SG4 run on SnTiSSe3 [No. 8], nanosheet, 1 layer finished: average DOS within approximately ±0.2 eV of the Fermi level = 0.239 states/eV per atom
PET-OMat-S+D3(BJ) (machine-learned potential) run on Au3La3AsP2H3 [No. 146] finished: G_VRH = 48.30 GPa, Hill Young's modulus EH = 122.8 GPa, highest Γ-point phonon frequency of the simulation cell = 1185 cm-1, energy of mixing ΔE_mix (reference states: LaAuAsH and LaAuPH, both in space group P3m1) = -2.300 meV atom⁻¹, Voigt-Reuss-Hill Poisson ratio ν_VRH = 0.271, longitudinal sound velocity vl (polycrystalline) = 4.114 km s⁻¹
r2SCAN+D3(BJ) run on TiZrI5Br [No. 8] finished: calculated band gap = 0.00 eV
DFT (r2SCAN) run on MgZn5SSe5 [Cm], neutral Se vacancy (site 5 of 5), 36-atom cell, from the pure elements finished: E_form = 4.01 eV
DFT-PBEsol run on LaLiO2 [No. 129] finished: atomic volume = 14.2 Å3/atom
DFT (r2SCAN) run on RhRu4Sc5 [No. 123] finished: atomic volume = 16.3 Å3/atom
DFT-PBEsol run on MoW2S4Te2, nanosheet (remark: doubtful) finished: ionization potential (IP) = 4.83 eV
hybrid DFT (HSE06) run on Bi3Ca5 [No. 193], neutral vacancy on the Bi sublattice (VBi), 32-atom cell, Ca-rich (remark: doubtful: it includes the strain energy of another functional's geometry) finished: E_form = 0.53 eV
DFT (LDA) run on Zr3CoGe2 [Pnma], (001) surface, 15.6 Å film (remark: doubtful: it includes the strain energy of another functional's geometry) finished: surface energy γ = 1.96 J m-2
hybrid DFT (HSE06) run on 6H-BaRuO3 [P63/mmc], Au substituting for Ru (site 2 of 2), 1 in 6 (remark: doubtful: it includes the strain energy of another functional's geometry) finished: energy of substitution = 3.80 eV
DFT (r2SCAN) run on chalcopyrite BeGeAs2 finished: lattice parameter a = 5.400 Å, lattice parameter c = 10.85 Å
hybrid DFT (HSE06) run on Y2Fe2CSi2 [C2/m], neutral Y-on-Fe antisite, 28-atom cell, from the pure elements (remark: doubtful: it includes the strain energy of another functional's geometry) finished: E_form = 2.88 eV